First-principles data

compound & symmetry & functional & result & measured \\
\hline
CaF₆Rb₂Zn & #123 & PET-MAD-S 1.6 (machine-learned potential) & second-order elastic constant C44 25.72 GPa & - \\
Br₁₀K₃Mo₂O & #139 & MACE-MPA-0 (machine-learned potential) & second-order elastic constant C44 3.85 GPa & - \\
GaLa₂Ni₈Zn & #187 & MACE-MPA-0 (machine-learned potential) & second-order elastic constant C44 51.20 GPa; Voigt-Reuss-Hill Poisson ratio ν_VRH 0.316; polycrystalline longitudinal elastic wave velocity vl 4.819 km s⁻¹; transverse acoustic velocity vT in polycrystalline form 2.502 km s⁻¹; elastic-constant Debye temperature TD 338.1 K & - \\
Pb3SnSeTe3 & P4/mmm & PBE & second-order elastic constant C44 14.56 GPa; Voigt-Reuss-Hill Poisson ratio ν_VRH 0.248; polycrystalline longitudinal elastic wave velocity vl 3.151 km s⁻¹; transverse acoustic velocity vT in polycrystalline form 1.825 km s⁻¹; elastic-constant Debye temperature TD 187.2 K & - \\
LaHgAl3 & I4mm & SevenNet-0 (machine-learned potential) & second-order elastic constant C44 9.53 GPa; Voigt-Reuss-Hill Poisson ratio ν_VRH 0.418; polycrystalline longitudinal elastic wave velocity vl 3.781 km s⁻¹; transverse acoustic velocity vT in polycrystalline form 1.421 km s⁻¹; elastic-constant Debye temperature TD 170.9 K & - \\
Sc3GaAlN5 & R3m & MACE-MPA-0 (machine-learned potential) & second-order elastic constant C44 109.9 GPa; Voigt-Reuss-Hill Poisson ratio ν_VRH 0.258; polycrystalline longitudinal elastic wave velocity vl 8.886 km s⁻¹; transverse acoustic velocity vT in polycrystalline form 5.078 km s⁻¹; elastic-constant Debye temperature TD 766.8 K & - \\
Al₂NP & #156 & SevenNet-0 (machine-learned potential) & second-order elastic constant C44 40.37 GPa; Voigt-Reuss-Hill Poisson ratio ν_VRH 0.329; hardness (Vickers, empirical estimate) 5.257 GPa; polycrystalline longitudinal elastic wave velocity vl 7.037 km s⁻¹; transverse acoustic velocity vT in polycrystalline form 3.554 km s⁻¹; elastic-constant Debye temperature TD 482.1 K & - \\
CdCl₃Mg₂Sb & #123 & PBE & second-order elastic constant C44 19.82 GPa & - \\
GaN₄ScY₂ & #139 & SevenNet-l3i5 (machine-learned potential) & second-order elastic constant C44 102.3 GPa & - \\
LaNaO₆Zr₂ & #123 & MACE-MPA-0+D3(BJ) (machine-learned potential) & second-order elastic constant C44 44.48 GPa; Voigt-Reuss-Hill Poisson ratio ν_VRH 0.323; polycrystalline longitudinal elastic wave velocity vl 7.143 km s⁻¹; transverse acoustic velocity vT in polycrystalline form 3.656 km s⁻¹; elastic-constant Debye temperature TD 504.1 K & - \\
cubic CaO₃Ru & #221 & PBE & second-order elastic constant C44 48.32 GPa; maximum local spin moment 1.076 Bohr magnetons; Voigt-Reuss-Hill Poisson ratio ν_VRH 0.322; polycrystalline longitudinal elastic wave velocity vl 6.977 km s⁻¹; transverse acoustic velocity vT in polycrystalline form 3.576 km s⁻¹; elastic-constant Debye temperature TD 520.2 K & CaO3Ru (orthorhombic distorted perovskite, Pnma): Debye temperature = 370 K (ceramic, calorimetric, from T^3 term, 3-10 K, thermal-relaxation calorimetry) \\
Co₉TaTiW & #99 & MACE-MPA-0 (machine-learned potential) & second-order elastic constant C44 151.1 GPa & - \\
Ba₂O₆SnZr & #123 & rigid-ion Morse (force field) & second-order elastic constant C44 89.48 GPa & - \\
Hf₈N₅ & #115 & PET-OMat-S (machine-learned potential) & second-order elastic constant C44 91.91 GPa; Voigt-Reuss-Hill Poisson ratio ν_VRH 0.288; polycrystalline longitudinal elastic wave velocity vl 4.931 km s⁻¹; transverse acoustic velocity vT in polycrystalline form 2.688 km s⁻¹; elastic-constant Debye temperature TD 367.3 K & - \\
FePtNi2 & P4mm & MACE-MPA-0 (machine-learned potential) & second-order elastic constant C44 122.6 GPa; Voigt-Reuss-Hill Poisson ratio ν_VRH 0.309; polycrystalline longitudinal elastic wave velocity vl 5.250 km s⁻¹; transverse acoustic velocity vT in polycrystalline form 2.760 km s⁻¹; elastic-constant Debye temperature TD 394.8 K & - \\
AlZr & #123 & PET-MAD-S 1.6 (machine-learned potential) & second-order elastic constant C44 88.50 GPa; Voigt-Reuss-Hill Poisson ratio ν_VRH 0.279; polycrystalline longitudinal elastic wave velocity vl 5.880 km s⁻¹; transverse acoustic velocity vT in polycrystalline form 3.256 km s⁻¹; elastic-constant Debye temperature TD 403.3 K & - \\